DFT results

Task: estimate the DFT (PBEsol) result for the Mn₄WNb₅(101) surface (space group P4/mmm, No. 123) (t_film = 9.0 Å).
Answer: mean distance to the nearest neighbour 2.614 Å, distance between the film's outermost nuclei 8.269 Å and shortest distance between two atoms 2.553 Å

Task: estimate the hybrid DFT (HSE06) result for the MgBa₂S₂I₂(100) surface (space group I4/mmm, No. 139) (t_film = 7.4 Å).
Answer: mean distance to the nearest neighbour 2.911 Å, distance between the film's outermost nuclei 5.289 Å and shortest distance between two atoms 2.416 Å